DFT results

compound & space group & system & theory & remark & result \\
\hline
HfZrO4 & Cmmm, orthorhombic & Sb_{Zr} & r²SCAN with HSE06 band edges & the host's gap may be too narrow; this method missed its lab check & trap level Et − Ev (+1/-1) 3.42 eV; trap depth Ec − Et (+1/-1) 1.88 eV \\
reaction Al(N(CH3)2)(CH3)2* → Al(N(CH3)2)(CH3)* + CH3* on Al-terminated γ-TiAl(110) & - & - & r²SCAN+rVV10//rev-vdW-DF2 & the same calculation in rev-vdW-DF2 missed its lab check; no saddle was found on the path; the slab's lower magnetic state isn't used; the top lies below the separated reactants or products & barrier along the proposed path, relative to the adsorbed reactant -0.04 eV; apparent activation energy along the proposed path, relative to the reactant in the gas phase -2.03 eV \\
bare cobalt(0001) & - & reaction HfCl4 → HfCl3* + Cl* at a full inhibitor layer of acetylacetone (enol) (bound by Hacac → C5H7O2* + ½ H2; 2.7 per nm²), less one molecule per cell,, lateral cell area 1.47 nm², under 10 Pa of gas & transition-state theory on r²SCAN+rVV10 & not checked against measurements; from a constrained structure, not a true saddle; the product can fall back, so it assumes a further step that takes 1 s; with estimated vibrations & log10 of the site-normalized net reaction rate in s⁻¹ at 150 °C, with competing channels neglected -6.1; log10 of the site-normalized net reaction rate in s⁻¹ at 250 °C, with competing channels neglected -4.7; log10 of the site-normalized net reaction rate in s⁻¹ at 350 °C, with competing channels neglected -3.8 \\
monoclinic HfO2 & P2_1/c, monoclinic & In_{Hf}, charge state -1, free-carrier scattering neglected, defect concentration 1 × 10²⁰ cm⁻³, directionally averaged & PBEsol (partly with r²SCAN force constants) + T-matrix and Boltzmann transport & the same calculation in r2SCAN missed its lab check on dopants that give free carriers; the defect's scattering is probably a little low; the host's anharmonic force constants fit less well than usual & lattice thermal conductivity at 300 K with defect scattering from force-constant changes only 12.3 W/m-K \\
hydroxylated m-ZrO2(-111) at a bridging OH coverage of 4.5 nm⁻² & - & C atom (bonded to 3 H and N; one of 4 alike) of intact adsorbed SiMe2(NMe2)2, adsorbed at a surface density of 0.75 × 10¹⁴ per cm² & r²SCAN on r²SCAN+rVV10 geometries & a bond of the surface opens & ground-state partial charge on C from Bader analysis 0.25 e; QTAIM charge of C in the presence of the core hole, including the hole's charge -0.80 e; adsorbate's uptake of Bader electrons in response to core ionisation (overstates the charge transfer) 0.13; spread of initial-state C 1s binding-energy shifts over like sites (maximum minus minimum) 0.32 eV \\
4H-SiC & - & O_{C}–B_{Si} center, 4H polytype, charge +1, on the Si site with 4 C at 1.88 to 1.89 Å and the C site with 4 Si at 1.88 to 1.90 Å, atom: B with 3 C at 1.63 Å, part of the defect & HSE06 ΔSCF on r²SCAN geometries & such values missed their lab check, which had only other elements & ΔEB(B 1s) relative to B_Si (q = -1) 1.39 eV \\
chlorine at a Σ5 coincidence-site-lattice symmetric tilt boundary in fcc Cu, (210) plane and [001] tilt axis & - & Cu-site substitution, solute areal density 3.5 nm⁻² & r²SCAN & the solute changed the boundary's structure & d_min(Cl-Cu) 2.33 Å; Bader charge of the Cl solute -0.60 e; GB expansion along the plane normal, referenced to the clean GB 0.52 Å \\
Si(100)-(2×1):Cl with Cl–Si–Si–Cl dimers & - & O atom (in Cl2MoO2; bonded to Mo, and to Si of the surface) of reacted MoO2Cl2 (turned into Cl3MoO2 (with Cl from the slab, on Si)), adsorbed at a surface density of 0.85 × 10¹⁴ per cm² & r²SCAN+rVV10 & other products may be lower & O–Mo bond length 1.87 Å; d(O–Si_surf) 1.65 Å; height above the topmost non-hydrogen atom of the adsorbate-free surface -0.3 Å \\
a-InGaZnO (In:Ga:Zn = 4:1:1) & - & O atom (neighbours In at 2.12 Å (which has 5 O), In at 2.13 Å (5 O), In at 2.23 Å (6 O), In at 2.62 Å (6 O); 3.22 Å from the defect) at an O vacancy (charge +1; the missing O was bonded to 4 In; nearest metals In at 2.2 Å, In at 2.2 Å, In at 2.3 Å, In at 2.7 Å and In at 3.8 Å) & LAK on r²SCAN geometries & a learned potential made the glass; it may ionize in a larger cell; this form is never the stable one in HSE06 & s-projected atomic spin population (PAW sphere) 0.006 electrons; p spin population ρp inside the atom's PAW sphere 0.041 electrons \\
polar orthorhombic (Pca21) Hf0.25Zr0.75O2 with Ba on 6.25% of the cation sites and compensating vacancies on 3.12% of the O sites & - & stress-free, one quasi-random Zr23Hf7Ba2O62 cell & PBEsol & not checked against measurements & a lattice parameter 5.293 Å; unit-cell parameter b 5.040 Å; c-axis lattice constant 5.124 Å \\
solid C2H8Br2Si2 (SMILES Br[SiH2]CC[SiH2]Br) & - & molecular solid, SG Pbca, 4 f.u./cell & r²SCAN+rVV10//rev-vdW-DF2 & the same calculation in rev-vdW-DF2 missed its lab check on differences between like compounds & static energy of sublimation ΔE_sub, phonons and molecular vibrations excluded 82.4 kJ mol⁻¹; subl. enthalpy (298 K) 77.7 kJ mol⁻¹ \\
a-In-Ga-O (cation ratio In:Ga = 3:1) & - & O atom (bonded to 3 In; 2.98 Å from the defect) at an O vacancy holding one H (charge -1; as H on metal; the missing O was bonded to 3 In and 1 Ga; nearest metals In at 2.0 Å, Ga at 2.1 Å, In at 2.5 Å, In at 3.3 Å and In at 3.6 Å) & r²SCAN & not checked against measurements; a learned potential made the glass; it may ionize in a larger cell; metals trap two of the electrons, and in HSE06 such forms are almost never as stable as charge +1; includes a lasting rearrangement of the glass; without the cell's charged background, about 0.2 eV higher per unit of positive charge; with the core hole its sign may differ & O 1s binding energy shift without final-state effects, relative to the O average in the defect-free film -0.10 eV; defect-induced initial-state shift in the O 1s binding energy of the same atom 0.29 eV \\
zero-bias junction of w-Al0.67Sc0.33N(0001) with Ti-terminated TiN(111) on both sides & - & 8 cation planes thick, ordered alloy with zigzag chains of the rarer cation, rock-salt TiN strained to fit the film, single domain, with 1/3 N added for each outermost cation at its top interface, polarized toward the top interface & r²SCAN+rVV10 & the same calculation in HSE06 missed its lab check; the electrode is strained by up to 5.6% & n-type Schottky barrier with polarisation pointing away from the interface 0.66 eV; Φn (P pointing toward the interface) 1.64 eV; hole injection barrier at the electrode from which the polarization points away 2.70 eV; hole Schottky barrier height with polarization pointing toward the interface 1.72 eV \\
α-quartz SiO2 & P3_221, trigonal & Cr_{Si}, charge -1, spin 3/2, about C2 symmetry, nucleus: Si with 4 O at 1.58 to 1.63 Å, 3.16 Å from the atom with the most spin, mean of 2 alike & r²SCAN on HSE06 geometries & the isotropic part lacks core polarization & isotropic part of the ²⁹Si hyperfine tensor -8.57 MHz; A_dip(²⁹Si) (A∥ = A_iso + 2A_dip) -0.90 MHz \\
gas-phase reaction SnCl2(OH)2 → SnCl(OH)2 + Cl & - & - & a collision-limit estimate on ωB97M-V//PBE0-D3(BJ) & not checked against measurements & upper limit of log10 k∞ (k∞ in s⁻¹) at 200 °C -22.8; upper limit of log10 k∞ (k∞ in s⁻¹) at 300 °C -15.9; upper limit of log10 k∞ (k∞ in s⁻¹) at 400 °C -11.0 \\
the aqueous half-reaction [RuO(OH)4] + H2O + 2 H⁺ + 2 e⁻ ⇌ [Ru(OH)4(H2O)2] & - & - & PBE0-D3(BJ)/SMD//B3LYP-D4 with 12 explicit outer waters & the method's mean absolute error on like measurements is 0.19 V; a structure keeps a stray imaginary mode & standard reduction potential vs. SHE 1.23 V \\
clean (0001) surface of ruthenium & - & surface Ru atom (bonded to 9 Ru, and to In of the adsorbate; level with the adsorbate-free surface's top heavy atom; one of 3 alike) beside reacted InCl3 (split into ClIn (on Ru) and 2 × Cl (on Ru)), adsorbed at a surface density of 0.99 × 10¹⁴ per cm² & r²SCAN ΔSCF on r²SCAN+rVV10 geometries & its lab check passed, but had no case like this; other products may be lower & Fermi-referenced Ru 3d5/2 XPS binding energy calibrated to a single measured peak 279.61 eV; Ru 3d5/2 core-level shift with respect to the substrate line -0.38 eV; initial-state contribution to the Ru 3d5/2 core-level shift relative to the substrate peak -0.34 eV; screening component of the substrate-referenced ruthenium 3d5/2 binding-energy shift -0.04 eV \\
NO adsorbed on a free monolayer of MoS2, with one top S in 16 missing & - & coverage 0.72 per nm², intact & r²SCAN+rVV10 & - & deformation energy of the surface 0.09 eV; E(adsorbate in adsorbed geometry) − E(relaxed free adsorbate) 0.41 eV; interaction energy (E_int) of the distorted fragments, adsorbate and surface -3.19 eV; change in nonlocal dispersion energy on adsorption -0.23 eV; adsorption-induced change in zero-point energy 0.06 eV; top harmonic vibrational wavenumber of the adsorbate 1279 cm^-1 \\
a-In-Ga-O (cation ratio In:Ga = 1:1) & - & In atom (bonded to 4 O and 1 H; to 5 O without the defect; 1.98 Å from the defect) at interstitial H (charge -1; as H on metal; nearest metals Ga at 1.8 Å, In at 2.0 Å, In at 2.7 Å, In at 3.1 Å and In at 3.4 Å) & LAK on r²SCAN geometries & such values missed their lab check, which had only other elements; a learned potential made the glass; usually not the lowest form at this charge; includes a lasting rearrangement of the glass & ¹¹⁵In NMR quadrupolar coupling parameter C_Q -276 MHz \\
Ru2Al3 & I4/mmm, tetragonal & geometry optimized at the r²SCAN level & r²SCAN with spin–orbit coupling + Boltzmann transport with a constant mean free path & the same calculation in r2SCAN missed its lab check; so anisotropic that a polycrystal's value can lie far from the mean & 295 K ordinary Hall coeff. (low field, B along a, − for electrons, + for holes) 2.92 ×10⁻¹⁰ m³/C; low-field ordinary RH (295 K, H ∥ c) 3.85 ×10⁻¹⁰ m³/C; orientationally averaged weak-field ordinary Hall coefficient at 295 K 3.23 ×10⁻¹⁰ m³/C \\
Rh & Fm-3m & in tension along [100], other stresses relaxed & r²SCAN & run without spin, though a magnetic state lies lower at the highest stress; past the first instability in r2SCAN & true stress at 27.5% elongation 36.4 GPa; true stress at 30% elongation 36.5 GPa; true stress at 32.5% elongation 36.4 GPa; true stress at 35% elongation 36.0 GPa; true stress at 37.5% elongation 35.3 GPa \\
AlH2Cp adsorbed on Al/Co-terminated CoAl(110) & - & - & RPBE//rev-vdW-DF2 & the same calculation in rev-vdW-DF2 missed its lab check & formation energy (against AlH2Cp(g)) -2.29 eV; reaction energy of formation from solid aluminum, gaseous CH4 and gaseous H2 4.87 eV \\
Al3Sc & Pm-3m, cubic & Ag_{Sc} & r²SCAN & - & q_Bader(Ag) -0.74 e; atomic magnetic moment of silver 0.0 μ_B; V_rel 0.3 Å^3; shortest Ag-Al interatomic distance 2.85 Å \\
bcc W(110) / 1 atomic plane of hcp Ti(0001) / bcc W(110) junction & - & lowest layer listed first, matched at 15:14:15 surface cells, strain within 1.3%, close-packed rows parallel & PBEsol + Landauer transport & the same calculation in r2SCAN missed its lab check on sharp joins of pure metals; an idealized interface; a layer is distorted or partly rebuilt; its magnetic state is unsure & RA_↑ 2.09 fΩ m²; spin-down resistance-area product 2.09 fΩ m² \\